{"formula": "Ag3Pd", "case": "(100) surface slab, thickness ≈ 12 Å, indexed as {0001} in the underlying hexagonal cell, Li substituted for the outermost Ag", "xc": "hybrid DFT (HSE06)", "density of states within about 0.2 eV of the Fermi level [states/eV per atom]": 0.213}
{"formula": "Pd2Ag2Al", "sg": "I4/mmm", "case": "(110) surface, 8.2 Å film", "xc": "hybrid DFT (HSE06)", "remark": "doubtful", "density of states within about 0.2 eV of the Fermi level [states/eV per atom]": 0.213}
{"formula": "Au4CaSc", "sg": "P4/mmm, #123", "case": "(110)-oriented surface, 10.1 Å slab", "xc": "hybrid DFT (HSE06)", "density of states within about 0.2 eV of the Fermi level [states/eV per atom]": 0.426}
{"formula": "NiSn", "sg": "P6/mmm, #191", "case": "(10-11)-oriented surface, 8.3 Å slab", "xc": "DFT (PBEsol)", "density of states within about 0.2 eV of the Fermi level [states/eV per atom]": 0.732}